Computed values

compound & symmetry & system & functional & remark & distance from the Er atom to its nearest neighbour, O (charge +3) [Å] & displacement of the Er atom from the lattice site (charge +3) [Å] & distance from the Er atom to its nearest neighbour, O (charge +2) [Å] & displacement of the Er atom from the lattice site (charge +2) [Å] & distance from the Er atom to its nearest neighbour, O (charge 0) [Å] & displacement of the Er atom from the lattice site (charge 0) [Å] \\
\hline
α-quartz GeO2 & No. 152 & erbium-on-germanium substitution & r²SCAN & this charge state isn't settled & 2.01 & 2.24 & 2.03 & 1.92 & 2.04 & 0.44 \\